Computed values

| Formula | Space group | System | Theory | Result |
|---|---|---|---|---|
| SrCu | P63/mmc | - | r²SCAN+rVV10 | average volume per atom 31 A^3/atom |
| BaCuSi2P3 | P2_1/m, #11 | vacant Cu site, at the chemical potential limit most favorable to the defect | r²SCAN with HSE06 band edges | energy of defect formation with the Fermi level at the gap centre 0.44 eV |
| ordered Hf0.875Zr0.125O2 | P1, #1 | H interstitial | r²SCAN with HSE06 band edges | transition level (+1/-1) above Ev 3.87 eV; transition level (+1/-1) below Ec 2.03 eV |
| Y4IrIn | F-43m, #216 | (100) slab, outermost layer a half layer of In, subsurface Y | r2SCAN meta-GGA | E_vac − EF 3.5 eV |